Simulation summary

At the DFT-PBEsol level, BaTiO3 (001) (space group C2/m) (6.0 Å film) shows an ionization potential (IP) of 5.78 eV.

At the DFT (LDA) level, a scandium-on-zirconium substitution (Sc_Zr) in Zr2MoB6 (space group P6/mmm) (1 in 12) (remark: doubtful: it includes the strain energy of another functional's geometry) shows an energy of substitution of -0.30 eV.

According to DFT-r2SCAN, the (110) surface of CaCuAs (space group I41md) (4.3 Å film) has an EA of 3.69 eV.

According to DFT-PBEsol, Sr4InAu3N4 (space group I4mm) has a ΔHf of -0.32 eV atom⁻¹.

According to DFT-PBEsol, a neutral palladium vacancy (V_Pd) (10-fold site) in a sheet of Pd5SnTe2 (32-atom cell) has a DOS within ~0.4 eV of EF of 0.441 states/eV per atom.

At the DFT-PBEsol level, Mg4WTe3O16 (space group C2) (remark: doubtful) shows a harmonic mean of the directional hole effective masses of 8.843 m0.

At the revTPSS level, a neutral aluminum-on-phosphorus antisite (Al_P) (site 4 of 6) in GaAl4BP6 (space group P1) (24-atom cell) shows a calculated E_LUMO − E_HOMO of 0.000 eV.

According to DFT-HSE06, Hf3Co2Au3 (space group P-62m) (remark: doubtful: it includes the strain energy of another functional's geometry) has a ΔHf of -0.38 eV atom⁻¹.

According to HISS, BaCu2Se2 (010) (space group Pnma) (8.3 Å film) (remark: doubtful: it includes the strain energy of another functional's geometry) has a surface formation energy of 0.54 J/m^2.

According to DFT-HSE06, a neutral Au-on-Br antisite (site 2 of 2) in Cs4AuBr3 (space group Cmmm) (32-atom cell) has a calculated largest energy gap near the Fermi level of 3.772 eV and a calculated E_LUMO − E_HOMO of 3.772 eV.

According to DFT-HSE06, IrAuSn4 (101) (space group P4/mmm) (7.5 Å film) has a work function of 4.30 eV.

At the DFT-PBEsol level, the (100) surface of MgSc2Pt2 (space group P4/mbm) (11.2 Å film) shows a surface formation energy of 1.62 J/m^2.

According to rev-vdW-DF2, CuAl8 (space group I4/mmm) has a DOS within ~0.2 eV of EF of 0.318 states/eV per atom.

According to MACE-MPA-0 (machine-learned potential), a neutral copper vacancy (V_Cu) (next to 8 Cu) in RuNiCu9Al (space group P3m1) (36-atom cell, from the pure elements) has a formation energy of 0.93 eV.

According to DFT-PBEsol, an oxygen-on-chlorine substitution (O_Cl) in Cs2SnCl4Br2 (space group I4/mmm) (1 in 16) has an energy of substitution of 1.81 eV.

According to MACE-MPA-0 (machine-learned potential), the (110) surface of HfGe2 (space group Cmcm) (14.7 Å film) has a surface formation energy of 1.57 J/m^2.

According to r²SCAN+SOC, a mercury-on-zinc substitution (Hg_Zn) in CaCu8Zn4 (space group C2/m) (1 in 8) has a DOS within ~0.4 eV of EF of 0.338 states/eV per atom.

According to DFT-HSE06, Y3Sb2Se (11-20) (space group P-3m1) (8.5 Å film) has a calculated band gap of 0.00 eV.

According to DFT-r2SCAN, a bromine-on-sulfur substitution (Br_S) (next to 2 Cd and 2 Zn) in Mg2CdZn3S6 (space group Cm) (1 in 12) (remark: doubtful: the moment doesn't fit the electron count, so bands are partly filled on this k-mesh) has a calculated largest energy gap near the Fermi level of 2.109 eV and a calculated E_LUMO − E_HOMO of 0.000 eV.

According to DFT-HSE06, Co2PtCu2 (110) (space group Immm) (8.4 Å film) (remark: doubtful: the cells may be in different spin or electronic states, so their differences needn't come from the stated change) has a DOS within ~0.2 eV of EF of 0.294 states/eV per atom, a spin polarization near the Fermi level of -15.48 % and a maximum atom-resolved spin moment of 2.064 Bohr magnetons.

According to OFR2, CuAgTlAlS4 (space group I-4) has an average volume per atom of 21.4 Å³/atom.

At the DFT-HSE06 level, GdPt2Si2 (100) (space group P4/nmm) (6.3 Å film) shows a work function of 4.34 eV.

At the DFT-r2SCAN level, a thin (101)-oriented layer of Pd4Si (about 9 Å thick) shows a work function of 4.76 eV.

According to r²SCAN+D3(BJ)-ATM, a neutral germanium vacancy (V_Ge) in AgGeAsO5 (space group C2/c) (32-atom cell) has a net μ_spin per cell of 0.000 Bohr magnetons and a maximum atom-resolved spin moment of 0.424 Bohr magnetons.

According to DFT-HSE06, Sr8N4O (001) (space group F-43m) (10.8 Å film) (remark: doubtful: it includes the strain energy of another functional's geometry) has a surface formation energy of 0.46 J/m^2.

At the DFT-PBEsol level, BaScP (space group P4/nmm) shows a DOS within ~0.2 eV of EF of 1.023 states/eV per atom, a modulus of rigidity (Hill average) of 13.45 GPa, a Young's modulus (Voigt–Reuss–Hill average) of 34.40 GPa, a C11 of 75.62 GPa, a C12 of 17.76 GPa and a C13 of 12.95 GPa.

At the r²SCAN+rVV10 level, In substituting for Tl in BaTl2S2 (space group R-3m) (1 in 14) shows a lattice parameter a of 4.389 Å, a lattice parameter c of 27.59 Å, an average distance from the dopant site to its 3 nearest neighbors of 2.815 Å and an atomic volume change ΔΩ/Ω0 of -0.672 %.

At the DFT-HSE06 level, an aluminum-on-magnesium substitution (Al_Mg) (site 1 of 3) in CaMg5As4 (space group P-3m1) (1 in 35) (remark: doubtful: it includes the strain energy of another functional's geometry) shows an energy of substitution of 1.98 eV.

At the DFT-PBEsol level, PtGe2 (111) (space group Fm-3m) (10.4 Å film) shows a surface formation energy of 0.73 J/m^2.

According to DFT-HSE06, CaAg2S2 (space group P-3m1) has a lattice parameter a of 4.198 Å, a lattice parameter c of 6.845 Å, a calculated density of 5.085 g/cm³, a ⟨dNN⟩ of 2.682 Å and a minimum atomic pair distance r_min of 2.633 Å.

According to mBEEF, a silicon-on-nitrogen substitution (Si_N) (site 1 of 2) in β-NaFeO2-type ZnGeN2 (1 in 16) has a net μ_spin per cell of 1 Bohr magnetons and a maximum atom-resolved spin moment of 0.216 Bohr magnetons.

According to rev-vdW-DF2, Sc5MoN6 (010) (space group C2/m) (4.7 Å film) has a DOS within ~0.2 eV of EF of 0.523 states/eV per atom.